Simulation summary

Calculations on a substitutional nitrogen impurity at the oxygen site next to interstitial hydrogen in A-lanthanum oxide (charge -1, spin 1/2, on the O site with 6 La at a mean 2.73 Å, about C3v symmetry, nucleus: La with 7 O at 2.33 to 2.75 Å, 5.87 Å from the atom with the most spin, mean of 3 alike) with PBEsol on HSE06 geometries (remark: hardly checked against measurements for such a metal; this charge is never the stable one; the orbital term is left out, and may be large; the isotropic part lacks core polarization) yield an isotropic part of the ¹³⁹La hyperfine tensor of 12.1 MHz and an anisotropic ¹³⁹La hyperfine coupling constant b (A∥ = a + 2b) of -0.24 MHz.